- orthorhombic InS: an optimally tuned hybrid (PBE-based, with a spin-orbit correction) calculated lowest direct band gap minus fundamental band gap from the optimally tuned hybrid 0.56 eV
- 8H-SiC [P63mc, No. 186]: an optimally tuned hybrid (PBE-based) calculated lowest direct band gap minus fundamental band gap from the optimally tuned hybrid 1.20 eV, optimally tuned short-range exact-exchange fraction 26.1 %, spread of the Wannier function used for tuning 2.04 Å²
- In5RhTe3O18 [C2, No. 5]: an optimally tuned hybrid (PBE-based, with a spin-orbit correction) calculated lowest direct band gap minus fundamental band gap from the optimally tuned hybrid 0.07 eV
- Cs4SnTe3Se [Pnma]: an optimally tuned hybrid (PBE-based, with a spin-orbit correction) calculated lowest direct band gap minus fundamental band gap from the optimally tuned hybrid 0.00 eV
- Cd2Sb3I [C2/c]: an optimally tuned hybrid (PBE-based, with a spin-orbit correction) calculated lowest direct band gap minus fundamental band gap from the optimally tuned hybrid 0.18 eV
- β-SeO2: an optimally tuned hybrid (PBE-based, with a spin-orbit correction) calculated lowest direct band gap minus fundamental band gap from the optimally tuned hybrid 0.25 eV
- AlGeTe [R-3m]: an optimally tuned hybrid (PBE-based, with a spin-orbit correction) calculated lowest direct band gap minus fundamental band gap from the optimally tuned hybrid 0.00 eV
- Rb2TiO3 [Cmce, No. 64]: an optimally tuned hybrid (PBE-based, with a spin-orbit correction) calculated lowest direct band gap minus fundamental band gap from the optimally tuned hybrid 0.02 eV
- ordered BaHf0.5Ti0.5O3 [Fm-3m, No. 225]: an optimally tuned hybrid (PBE-based, with a spin-orbit correction) calculated lowest direct band gap minus fundamental band gap from the optimally tuned hybrid 0.00 eV
- MgInO(PO4) [Pnma, No. 62]: an optimally tuned hybrid (PBE-based, with a spin-orbit correction) calculated lowest direct band gap minus fundamental band gap from the optimally tuned hybrid 0.11 eV
- strontium hexaaluminate (SrAl12O19): an optimally tuned hybrid (PBE-based, with a spin-orbit correction) calculated lowest direct band gap minus fundamental band gap from the optimally tuned hybrid 0.00 eV
- BaGa4Se7 [Pc, No. 7]: an optimally tuned hybrid (PBE-based, with a spin-orbit correction) calculated lowest direct band gap minus fundamental band gap from the optimally tuned hybrid 0.00 eV
- K2Zn(SO4)2·6H2O [P21/c, No. 14]: an optimally tuned hybrid (PBE-based, with a spin-orbit correction) calculated lowest direct band gap minus fundamental band gap from the optimally tuned hybrid 0.00 eV
- Na6MgCd8Al8P16 [P1, No. 1]: an optimally tuned hybrid (PBE-based, with a spin-orbit correction) calculated lowest direct band gap minus fundamental band gap from the optimally tuned hybrid 0.00 eV
- 2H-GaS: an optimally tuned hybrid (PBE-based, with a spin-orbit correction) calculated lowest direct band gap minus fundamental band gap from the optimally tuned hybrid 0.29 eV
- Cu2MgSiSe3S [Cm, No. 8]: an optimally tuned hybrid (PBE-based, with a spin-orbit correction) calculated lowest direct band gap minus fundamental band gap from the optimally tuned hybrid 0.00 eV